Simulation summary

Formula	Symmetry	Method	Atomic volume [Å3/atom]
Ca2SnS3	Immm	LDA	22.3
ZrCo4Sn	F-43m	MACE-MPA-0 (machine-learned potential)	13.7
Co4Ti3Al	Im-3m	vdW-DF-cx	12.4
Cu3Sc3SiSe8	P-4	PBEsol	23.8